Computed values

Task: estimate the SevenNet-l3i5 (machine-learned potential) result for Ta2Cu [P4/mmm] (remark: doubtful: it relaxed to a cell whose proportions differ from the given one's by over 8%).
Answer: polycrystalline shear modulus in the Voigt-Reuss-Hill approximation 37.12 GPa, VRH-averaged elastic modulus E 104.3 GPa, elastic stiffness c11 239.4 GPa, elastic stiffness c12 135.3 GPa, elastic stiffness c13 166.1 GPa and elastic stiffness c33 222.3 GPa